First-principles data

At the r2SCAN+rVV10 level, the reaction SiH2Cl2(g) → SiHCl2* + H* (dissociative adsorption) at two neighbouring rebonded atoms at a step's foot (bare Si and bare Si) on clean stepped Si(001)-2×1 with rebonded SB steps (4.73 nm² supercell) (remark: the steps were kept buckled, though a level form with spins is lower in some methods) shows a ZPE correction to the activation barrier, relative to the adsorbed state of -0.04 eV, a ZPE contribution to the saddle-point energy relative to the separated reactants of -0.03 eV and a zero-point energy correction to the adsorption energy before reaction of 0.01 eV. According to r2SCAN+rVV10, the reaction O-MoCl4* + MeOH → O-MoCl3(OMe)* + HCl (co-reactant's ligand exchange; following O-H* + MoCl5 → O-MoCl4* + HCl; the grafted Mo is bonded to one O of the surface) on α-cristobalite SiO₂(101) surface with a single-silanol density of 4.9 nm⁻² (1.63 nm² supercell) (remark: the saddle may be that of another motion) has a ZPE correction to the activation barrier, relative to the adsorbed state of -0.11 eV and a ZPE contribution to the saddle-point energy relative to the separated reactants of -0.01 eV.